Simulation summary

formula  symmetry  system  theory  theoretical band-gap energy [eV]
Al₄As₂InSb₃  Cm  uniaxial strain ε = -2% along [010]  DFT (PBEsol)  0.72